Simulation summary

compound & space group & system & theory & remark & formation energy [eV/atom] & experimental value \\
\hline
Ra$_{2}$IBr$_{7}$ & P1 & - & DFT-r2SCAN & - & -1.6 & - \\
MoPt$_{2}$Ag & P4/mmm & - & DFT-HSE06 & doubtful: it includes the strain energy of another functional's geometry & -0.2 & - \\
RuPtNiAl$_{3}$ & P4mm & - & r2SCAN+rVV10 & doubtful: it includes the strain energy of another functional's geometry & -0.8 & - \\
Sc$_{5}$Ru$_{4}$Rh & P4/mmm & - & PET-MAD-S 1.6 (machine-learned potential) & - & -0.7 & - \\
ScIn$_{2}$N$_{3}$ & P$\bar{3}$m1 & - & r2SCAN+D3(BJ)-ATM & - & -0.7 & - \\
CaTlInPbBr6 & R3 & - & TPSS & - & -1.3 & - \\
CuRu$_{5}$Pt$_{2}$Zn$_{2}$ & C2 & - & PET-OMAD-S (machine-learned potential) & - & 0.1 & - \\
AuSn4 & I41/a & - & BEEF-vdW & doubtful: it includes the strain energy of another functional's geometry & 0.0 & AuSn4 (η, PtSn4 type, Aea2): formation enthalpy -39.5 kJ/mol \\
Mg$_{4}$La$_{2}$PtCu & Amm2 & - & DFT-HSE06 & doubtful: it includes the strain energy of another functional's geometry & -0.5 & - \\
Mg$_{3}$Ag$_{2}$Ga$_{9}$ & Immm & - & DFT-r2SCAN & - & -0.1 & - \\
CaMg3Zn & P21/m & - & DFT-HSE06 & doubtful: it includes the strain energy of another functional's geometry & -0.1 & - \\
Sr2ZnGa2 & C2/m & - & DFT-r2SCAN & - & -0.4 & - \\
Ti$_{5}$CuAl$_{4}$ & P4/mmm & - & DFT (LDA) & doubtful: it includes the strain energy of another functional's geometry & -0.4 & - \\
Cu$_{4}$Zn$_{2}$Ge$_{2}$S$_{4}$Te$_{3}$Se & P1 & - & DFT-HSE06 & - & -0.4 & - \\
MgCd4O5 & I4/mmm & - & DFT-PBEsol & - & -1.4 & - \\
UHg$_{2}$ & P6/mmm & - & MS-B86bl & doubtful: it includes the strain energy of another functional's geometry & 0.1 & formation enthalpy -0.0564 eV/atom \\
Ba$_{2}$MgS$_{2}$I$_{2}$ & I4/mmm & - & N12 & - & -1.7 & - \\
Co$_{2}$PdNi$_{2}$ & R$\bar{3}$m & - & PET-OMat-S (machine-learned potential) & - & 0.1 & - \\
MgZnGa & C2/m & - & DFT (LDA) & doubtful: it includes the strain energy of another functional's geometry & -0.1 & - \\
TiRh5Zn2 & I4/mmm & - & DFT (LDA) & doubtful: it includes the strain energy of another functional's geometry & -0.5 & - \\
Al$_{2}$O$_{3}$ & C2/c & - & DFT-r2SCAN & - & -3.2 & Al2O3 (α, R-3c): formation enthalpy -400.4 kcal/mol (298.16 K) \\
Ta$_{4}$Nb$_{5}$Rh & P4/mmm & - & DFT-PBEsol & - & -0.1 & - \\
TiSn$_{2}$S$_{2}$Se$_{4}$ & C2/m & 2D sheet, 1 layer & rVV10 & - & -0.5 & - \\
Sr2Bi3 & Immm & - & MS0 & doubtful: it includes the strain energy of another functional's geometry & -0.7 & - \\